r2SCAN+D3(BJ) predicts that AgAs2F12 (P-1) has a calculated E_gap of 0.0 eV.

r2SCAN+D3(BJ) gives SiCl3Br (Pmn21) a lowest ω_opt(Γ) (< 0 if imaginary) of 30.00 cm-1.

rVV10 predicts that PdTeSe4 (C2/m) has a mean distance between the palladium site and the 6 closest atoms of 2.597 Å.

PET-OMAD-S (machine-learned potential) predicts that CsNaAg2Se2 (P-3m1) has a ΔHf of -0.6 eV/atom.